Task: estimate the EAM (force field) result for CoMoNi2 (100) (space group No. 139) (7.0 Å thick layer).
Answer: surface energy 1.90 J/m²